Computed values

crystal & space group & system & method & remark & result \\
\hline
2H-aluminium nitride & - & Hf$_{\mathrm{Al}}$–V$_{\mathrm{Al}}$ pair, charge +1, spin 3/2, about Cs symmetry, nucleus: Al with 4 N at 1.87 to 1.88 Å, 1.87 Å from the atom with the most spin, mean of 2 alike & PBEsol on HSE06 geometries & the ground state is unsure & ²⁷Al quadrupolar coupling constant -2.61 MHz; ∫(ρ↑ − ρ↓) dV over the atom's Voronoi cell 0.002 electrons \\
alpha-Al2O3 & R-3c & Ca on Al's site next to Ge on Al's site, charge -1, spin 1/2, about C3 symmetry, nucleus: Al with 6 O at 1.85 to 2.00 Å, 3.54 Å from the atom with the most spin, mean of 3 alike & HSE06 hybrid DFT & this charge is never the stable one & ²⁷Al quadrupolar coupling constant -3.88 MHz; η$_{EFG}$ 0.65; ∫(ρ↑ − ρ↓) dV over the atom's Voronoi cell 0.002 electrons; integrated p spin density inside the atomic PAW sphere 0.001 electrons; integrated d spin density inside the atomic PAW sphere 0.001 electrons \\